With HISS, we obtain for monoclinic Mo6Ti3Hf5 (Pm) (remark: doubtful: it includes the strain energy of another functional's geometry) an energy of mixing from Ti4Mo3 and Hf4Mo3 in the R-3m structure of 12.96 meV/atom.